DFT results

DD-r2SCAN gives an interstitial N atom in diamond cubic silicon (space group Fd3̄m, no. 227) (net magnetization 1 μB (q = 0), 0 μB (q = -1), metastable geometry for q = 0) (remark: such values missed their lab check) a reorganization energy in charge state 0, from the optimized geometry of charge state -1 of 0.13 eV, a Huang–Rhys factor for lattice relaxation after the charge-state change -1 → 0, evaluated in charge state 0 of 5.5, a ħω_eff, charge state q = 0, along the 0/-1 configuration coordinate of 23 meV, a reorganization energy in charge state -1, from the optimized geometry of charge state 0 of 0.13 eV, a Huang–Rhys factor for lattice relaxation after the charge-state change 0 → -1, evaluated in charge state -1 of 7.0 and a ħω_eff, charge state q = -1, along the 0/-1 configuration coordinate of 19 meV.